DFT results

| Compound | System | Theory | Remark | Result |
|---|---|---|---|---|
| amorphous indium gallium oxide with an atomic In:Ga ratio of 1:5 | Ga atom (bonded to 5 O; 3.02 Å from the defect) at interstitial H (charge +1; as a hydroxyl; nearest metals Ga at 2.2 Å, Ga at 2.5 Å, In at 2.6 Å, Ga at 2.8 Å and Ga at 3.0 Å) | HSE06 on r2SCAN geometries | such values missed their lab check; a learned potential made the glass | ⁷¹Ga NMR quadrupolar coupling parameter C_Q -14.2 MHz |
| a-In–Ga–Zn–O with cation ratio In:Ga:Zn = 1:2:1 | Ga atom (with a share of the trapped electrons; neighbours O at 1.82, 1.88 and 1.97 Å; nearest metal Ga at 2.44 Å; 1.87 Å from the defect) at an O vacancy (charge 0; the missing O was bonded to 2 Ga and 1 Zn; nearest metals Ga at 1.6 Å, Ga at 1.9 Å, Zn at 2.6 Å, Ga at 3.0 Å and Ga at 3.1 Å) | HSE06 on r2SCAN geometries | such values missed their lab check; a learned potential made the glass; the sign means little, as η is near 1 | ⁷¹Ga NMR quadrupolar coupling parameter C_Q -22.6 MHz; electric-field-gradient (EFG) asymmetry η 0.90 |